TiSeO3F2 (P21/c) by r²SCAN + SOC => valence spin splitting 0.00 meV, valence spin splitting coefficient α 0.00 eV Å, conduction spin splitting 0.00 meV, conduction spin splitting coefficient α 0.00 eV Å
In4GaBr5 (I4/m, No. 87) by r²SCAN + SOC => valence spin splitting 0.00 meV, valence spin splitting coefficient α 0.00 eV Å, conduction spin splitting 0.00 meV, conduction spin splitting coefficient α 0.00 eV Å
C6H8N4 (Pna2_1, No. 33) by r²SCAN + SOC => valence spin splitting 0.00 meV, conduction spin splitting 0.00 meV
C7H6N2 (P2_1, No. 4) by r²SCAN + SOC => valence spin splitting 0.00 meV, conduction spin splitting 0.00 meV
K4PbO4 (P-1, No. 2) by r²SCAN + SOC => valence spin splitting 0.00 meV, valence spin splitting coefficient α 0.00 eV Å, conduction spin splitting 0.00 meV, conduction spin splitting coefficient α 0.00 eV Å
Sb2TeSe2 (R-3m) by r²SCAN + SOC => valence spin splitting 0.00 meV, valence spin splitting coefficient α 0.00 eV Å, conduction spin splitting 0.00 meV, conduction spin splitting coefficient α 0.00 eV Å
FrIF6 (R-3, No. 148) by r²SCAN + SOC => valence spin splitting 0.00 meV, valence spin splitting coefficient α 0.00 eV Å, conduction spin splitting 0.00 meV, conduction spin splitting coefficient α 0.00 eV Å
PbBi4Te7 (P-3m1, No. 164) by r²SCAN + SOC => valence spin splitting 0.00 meV, valence spin splitting coefficient α 0.00 eV Å, conduction spin splitting 0.00 meV, conduction spin splitting coefficient α 0.00 eV Å
Ba3Be2[B4O9(OH)](BO3) (Cm, No. 8) by r²SCAN + SOC => valence spin splitting 0.00 meV, conduction spin splitting 0.00 meV
C10H9NO6Zn (P-1, No. 2) by r²SCAN + SOC => valence spin splitting 0.00 meV, valence spin splitting coefficient α 0.00 eV Å, conduction spin splitting 0.00 meV, conduction spin splitting coefficient α 0.00 eV Å
BaP10 (Cmc21) by r²SCAN + SOC => valence spin splitting 2 meV, conduction spin splitting 3 meV
Ba2CeAg2S5 (C2/m) by r²SCAN + SOC => valence spin splitting 0.00 meV, valence spin splitting coefficient α 0.00 eV Å, conduction spin splitting 0.00 meV, conduction spin splitting coefficient α 0.00 eV Å
SrAgBiTe3 (P2_1/m, No. 11) by r²SCAN + SOC => valence spin splitting 0.00 meV, valence spin splitting coefficient α 0.00 eV Å, conduction spin splitting 0.00 meV, conduction spin splitting coefficient α 0.00 eV Å
Hf2ON2 (P1, No. 1) by r²SCAN + SOC => valence spin splitting 20 meV, conduction spin splitting 0.00 meV, conduction spin splitting coefficient α 0.08 eV Å
C12H8ClNO5S (P-1, No. 2) by r²SCAN + SOC => valence spin splitting 0.00 meV, valence spin splitting coefficient α 0.00 eV Å, conduction spin splitting 0.00 meV, conduction spin splitting coefficient α 0.00 eV Å
BaPtF (R-3m) by r²SCAN + SOC => valence spin splitting 0.00 meV, valence spin splitting coefficient α 0.00 eV Å, conduction spin splitting 0.00 meV, conduction spin splitting coefficient α 0.00 eV Å
K2ZrBr4Cl2 (C2/m, No. 12) by r²SCAN + SOC => valence spin splitting 0.00 meV, valence spin splitting coefficient α 0.00 eV Å, conduction spin splitting 0.00 meV, conduction spin splitting coefficient α 0.00 eV Å
K3PO4·7H2O (P2_1, No. 4) by r²SCAN + SOC => valence spin splitting 0.00 meV, conduction spin splitting 0.00 meV
Li2ScSbSe4 (P2/m) by r²SCAN + SOC => valence spin splitting 0.00 meV, valence spin splitting coefficient α 0.00 eV Å, conduction spin splitting 0.00 meV, conduction spin splitting coefficient α 0.00 eV Å
Na2Zn2(C2O4)3·2H2O (P2_1/c, No. 14) by r²SCAN + SOC => valence spin splitting 0.00 meV, valence spin splitting coefficient α 0.00 eV Å, conduction spin splitting 0.00 meV, conduction spin splitting coefficient α 0.00 eV Å
C12H16Cl4N2Pd (C2/m, No. 12) by r²SCAN + SOC => valence spin splitting 0.00 meV, valence spin splitting coefficient α 0.00 eV Å, conduction spin splitting 0.00 meV, conduction spin splitting coefficient α 0.00 eV Å
CsLaSiO4 (P2_1/m, No. 11) by r²SCAN + SOC => valence spin splitting 0.00 meV, valence spin splitting coefficient α 0.00 eV Å, conduction spin splitting 0.00 meV, conduction spin splitting coefficient α 0.00 eV Å
K3LaSb2O6 (P-3m1) by r²SCAN + SOC => valence spin splitting 0.00 meV, valence spin splitting coefficient α 0.00 eV Å, conduction spin splitting 0.00 meV, conduction spin splitting coefficient α 0.00 eV Å
TlCuPtCl6 (P312, No. 149) by r²SCAN + SOC => valence spin splitting 2 meV, conduction spin splitting 8 meV